TiO2(112) (I41/amd)/1L-MoS2 interface by r²SCAN+rVV10 (remark: it rests on a soft mode; this method missed its lab check) -> film's through-thickness static dielectric constant κ 46.4